{"compound": "Nb2V2Au3", "space_group": "P3m1", "method": "LDA", "remark": "not the ground state", "net magnetization [μB/atom]": 0.2}
{"compound": "D03 GaMn₃", "method": "LDA", "remark": "not the ground state; doubtful", "net magnetization [μB/atom]": 0.0, "experiment": "GaMn3 (cubic D0_3, Fm-3m): saturation moment per atom = 0.133 μB (film, 300 K, on V-buffered MgO, possible atomic disorder)"}
{"compound": "AgCoTi₄", "space_group": "P4/mmm, No. 123", "method": "HSE06", "net magnetization [μB/atom]": 0.1}
{"compound": "Fe2PtPd", "space_group": "P4/mmm", "system": "+2.4% biaxial strain in the (001) plane, other dimensions held", "method": "BLYP+SOC", "net magnetization [μB/atom]": 1.7}
{"compound": "O", "space_group": "P42/mnm", "system": "at 1.5 GPa", "method": "HISS", "net magnetization [μB/atom]": 1.0}
{"compound": "RhNaF₆", "space_group": "R-3, No. 148", "system": "-1.6% isotropic strain within the (0001) plane", "method": "MS0", "net magnetization [μB/atom]": 0.2}
{"compound": "MnCd₂I₂Cl₄", "space_group": "C2/m, No. 12", "method": "optPBE-vdW", "net magnetization [μB/atom]": 0.6}
{"compound": "NiCuV", "space_group": "P-6m2, No. 187", "system": "at the lattice parameters of VPtNi", "method": "PBEsol", "remark": "doubtful", "net magnetization [μB/atom]": 0.0}